Computed values

[GGA-PBEsol] HgCr2S4 [Fd-3m]: largest local magnetic moment (spin contribution) = 2.727 μB [experimental value: ordered moment = 2.71 μB (for Cr, 4.2 K)]
[HSEsol] Al3Y2ScN6 [P3m1, no. 156]: calculated smallest valence-to-conduction band gap at the same k-point = 3.530 eV
[GGA-PBE] Ruddlesden-Popper ZrSr2O4, +1.6% biaxial strain parallel to (001): hole conductivity effective mass (directional harmonic mean) = 1.556 m₀, strain energy per atom = 5.452 meV per atom, mean in-plane normal stress in the tension-positive convention = 3.494 GPa
[GGA-PBEsol] ordered Sn0.2Si0.3Ge0.5 [Cm, no. 8], -1.2% biaxial strain parallel to (100): lattice parameter along the a axis = 13.56 Å, b-axis lattice constant = 4.025 Å, cell length c = 9.865 Å, calculated density = 4.818 g/cm³, average distance from each atom to its closest neighbor = 2.439 Å, d_min(Si–first shell) = 2.390 Å